Task: estimate the r2SCAN + SOC result for Ga1 Se1 (P-6m2).
Answer: number density of carriers of each sign without doping at 600 K 3.6e+13 cm^-3

Q: What does r2SCAN give for the 189Os Mössbauer spectrum of NdOs2Si2 (I4/mmm)?
A: The Os Mössbauer isomer shift with respect to the ¹⁸⁹Ir source is 0.17 mm/s, the eQV_zz(Os) is 13.31 mm/s, the Os-site Vzz is 18.7 ×10²¹ V/m² and the η of the EFG at Os is 0.00.

Task: estimate the HSE06 + SOC result for electron carriers in 2H-AgAlO2.
Answer: Seebeck coefficient at 600 K and a carrier concentration of 1e+21 cm⁻³ -50 uV/K

Q: What does HSE06 + SOC give for electron carriers in B10 Ba2 O17 (P-1)?
A: The maximum power factor divided by relaxation time at 600 K is 4.8 ×10¹⁰ W/(m K² s) and the maximum power factor divided by relaxation time at 900 K is 6.5 ×10¹⁰ W/(m K² s).

Q: What does r2SCAN+rVV10 with HSE06 band edges give for IrF3(01-12)/trigonal SiO2(10-10)?
A: The VBO (IrF3 relative to SiO2) is 2.71 eV and the CBO (IrF3 relative to SiO2) is -1.92 eV.

Task: estimate the r2SCAN + SOC result for Co1 Hf1 Zr1 (Fmmm).
Answer: orbital moment per Co atom (M ∥ c) 0.045 μ_B

Q: What does r2SCAN+rVV10 with HSE06 band edges give for GaSb(110)/SnS(100) (remark: this method missed its lab check)?
A: The CBO (GaSb relative to SnS) is -0.10 eV.

Q: What does r2SCAN with HSE06 band edges give for a germanium-on-zirconium antisite defect in scheelite ZrGeO4 (under the most favorable growth conditions for the defect) (remark: further charges may be stable)?
A: The formation energy (charge +3, Fermi level at VBM) is -0.52 eV.

Task: estimate the r2SCAN + SOC result for Ba1 Gd2 O5 Pd1 (P4/mbm).
Answer: orbital moment per Gd atom (M ∥ c) 0.015 μ_B and Gd orbital moment for magnetization along the a axis 0.016 μ_B

Task: estimate the r2SCAN+rVV10 result for Ag4 Se2 Te3 (C2/m).
Answer: visible transmittance T_vis at a film thickness of 10 nm 46 %

Task: estimate the r2SCAN + SOC result for MgHf3Co4 (R-3m).
Answer: MCA constant 0.57 MJ/m³, magnetocrystalline energy 0.11 meV per magnetic atom, magnetocrystalline anisotropy field μ₀H_A 7.0 T, κ (magnetic hardness) 4.11 and upper limit of the energy product 8 kJ/m³

Task: estimate the r2SCAN with HSE06 band edges result for a titanium-on-aluminum antisite defect in Al2 Mg1 O6 Ti1 (R3) (at (0, 0, 0.21) on Wyckoff site 3a, growth optimized to form this defect).
Answer: midgap formation energy -1.20 eV